Simulation summary

We ran hybrid DFT (HSE06) on tellurium at a substitutional site (TeSi) in diamond cubic Si (charge +1, spin 1/2, about Td symmetry, nucleus: Te with 4 Si at 2.64 to 2.65 Å, part of the defect, 2.64 Å from the atom with the most spin) (remark: probably depends on the cell's size; sensitive to the k-mesh; the isotropic part lacks core polarization; in a test radical the isotropic part was over 25% off the all-electron value) and found that its isotropic ¹²⁵Te hyperfine coupling a is -3645 MHz and its axial ¹²⁵Te hyperfine coupling b (A∥ = a + 2b) is 0.00 MHz.